{"compound": "La₂ZnO₄", "space_group": "No. 64", "system": "neutral oxygen vacancy", "method": "r²SCAN", "change in net magnetic moment per vacancy [μB]": 0.00}
{"compound": "Mn₃Pt₅", "space_group": "No. 65", "system": "neutral manganese vacancy", "method": "r²SCAN", "change in net magnetic moment per vacancy [μB]": 5.07}